Calculated properties

With HSE06, with the vacuum from r2SCAN+rVV10, we obtain for a (100)-oriented surface of NiPdO4 (P2/c, No. 13) an ionization energy of the lowest-energy surface (HSE06) of 9.21 eV and an E_vac − EC (HSE06) of 6.70 eV.
Calculations on a (010)-oriented surface of Pb3LaO4I (Cmcm, No. 63) with HSE06, with the vacuum from r2SCAN+rVV10 yield an ionization energy of the lowest-energy surface (HSE06) of 4.77 eV and an E_vac − EC (HSE06) of 1.63 eV.
Calculations on a (001)-oriented surface of RbLi2Bi (Pmmn, No. 59) with HSE06, with the vacuum from r2SCAN+rVV10 yield an ionization energy of the lowest-energy surface (HSE06) of 2.37 eV and an E_vac − EC (HSE06) of 1.39 eV.
With HSE06, with the vacuum from r2SCAN, we obtain for a (010)-oriented surface of TlAlS2 (C2/m, No. 12) an ionization energy of the lowest-energy surface (HSE06) of 5.31 eV and an E_vac − EC (HSE06) of 2.37 eV.
With HSE06, with the vacuum from r2SCAN+rVV10, we obtain for a (001)-oriented surface of P-Cu2WS4 an ionization energy of the lowest-energy surface (HSE06) of 6.31 eV and an E_vac − EC (HSE06) of 4.14 eV.
Calculations on a (010)-oriented surface of GaOBr (Pca2_1, No. 29) with HSE06, with the vacuum from r2SCAN+rVV10 yield an ionization energy of the lowest-energy surface (HSE06) of 7.67 eV and an E_vac − EC (HSE06) of 4.36 eV.
With HSE06, with the vacuum from r2SCAN+rVV10, we obtain for a (001)-oriented surface of Zn2P2S6 (C2/m, No. 12) an ionization energy of the lowest-energy surface (HSE06) of 6.73 eV and an E_vac − EC (HSE06) of 3.54 eV.
With HSE06, with the vacuum from r2SCAN+rVV10, we obtain for the (100) surface of MgGa2Se4 (I-4) an ionization energy of the lowest-energy surface (HSE06) of 7.23 eV and an E_vac − EC (HSE06) of 4.16 eV.